Simulation summary

Within rVV10, MgZn2Cl6 (space group C2/m) is found to have a Γ-point frequency of the computational cell's topmost phonon branch of 317.9 1/cm.
Cu2In2S3O (space group Cm) was studied in DFT-PBEsol, where its Γ-point frequency of the computational cell's topmost phonon branch equals 530.2 1/cm and its ΔE_mix vs. R-3m CuInO2 and R-3m CuInS2 equals 75.84 meV per atom.
Within DFT-PBEsol, ordered Cd0.2Hg0.6Zn0.2S0.2Te0.8 (space group Cm) is found to have a Γ-point frequency of the computational cell's topmost phonon branch of 282.0 1/cm and a ΔE_mix vs. Cm Cd4ZnSTe4 and Cm Hg4ZnSTe4 of -8.968 meV per atom.
ordered BaAgP0.5As0.5 (space group Amm2) was studied in DFT-r2SCAN, where its Γ-point frequency of the computational cell's topmost phonon branch equals 250.6 1/cm.
Within MACE-MPA-0 (machine-learned potential), Ba3GeO (space group Pm-3m) is found to have a Γ-point frequency of the computational cell's topmost phonon branch of 285.2 1/cm.
Zn2CdSe3 (space group Cmc21) was studied in DFT-r2SCAN, where its Γ-point frequency of the computational cell's topmost phonon branch equals 216.4 1/cm and its ΔE_mix vs. P63mc CdSe and P63mc ZnSe equals 2.657 meV per atom.
ordered Ge0.25Si0.75 (space group C2/m) was studied in GFN1-xTB (tight binding), where its Γ-point frequency of the computational cell's topmost phonon branch equals 442.4 1/cm.
NaZrRhSn (space group F-43m) was studied in MACE-MPA-0 (machine-learned potential), where its Γ-point frequency of the computational cell's topmost phonon branch equals 278.2 1/cm.
Within PET-OMat-S (machine-learned potential), Y3ZnIn2 (space group P4/mmm) is found to have a Γ-point frequency of the computational cell's topmost phonon branch of 181.2 1/cm.
V4AlZn5 (space group P1) was studied in DFT-r2SCAN (remark: doubtful: the cells may differ in a second way, such as a distortion that only some of them made, so their differences needn't come from the stated change), where its Γ-point frequency of the computational cell's topmost phonon branch equals 344.8 1/cm.
Within PET-OMAD-S+D3(BJ) (machine-learned potential), Ag2HgSnSe4 (space group I-42m) is found to have a Γ-point frequency of the computational cell's topmost phonon branch of 229.1 1/cm.
CrPd4Au (space group Pmmm) was studied in PET-OMat-S (machine-learned potential), where its Γ-point frequency of the computational cell's topmost phonon branch equals 207.5 1/cm.
Rh5Au4 (space group I4/mmm) was studied in PET-OMat-S (machine-learned potential), where its Γ-point frequency of the computational cell's topmost phonon branch equals 187.4 1/cm.
Within DFT-PBEsol, Ca2TiO4 (space group I4/mmm) is found to have a Γ-point frequency of the computational cell's topmost phonon branch of 881.5 1/cm.
Within PET-OMat-S (machine-learned potential), LiLaCoCu (space group C2) is found to have a Γ-point frequency of the computational cell's topmost phonon branch of 309.3 1/cm.
ordered Ba0.5Ca0.5O2 (space group Cmmm) was studied in DFT-PBEsol, where its Γ-point frequency of the computational cell's topmost phonon branch equals 937.9 1/cm.